r²SCAN predicts that S diffusion along the Σ9 (221)[1-10] symmetric tilt grain boundary in fcc Rh (remark: this method missed its lab check) has an excess energy of S on a substitutional site over the most favorable S configuration there of 0.31 eV, an energy of the S–vacancy pair on the Rh lattice sites above the S ground-state configuration there of 1.09 eV and a relative stability of the S interstitial/interstitialcy (energy above the lowest-energy S state there) of 0.00 eV.